First-principles data

MgO, Pd_Mg defect, q = +2 by HSE06 (partly with r2SCAN force constants) + T-matrix (remark: not checked against measurements; the defect's scattering is probably a little low; a charged defect's resonance can depend on the cell's size) → lowest resonant phonon-scattering frequency (sharp or broad, from the scattering phase shifts) 11 THz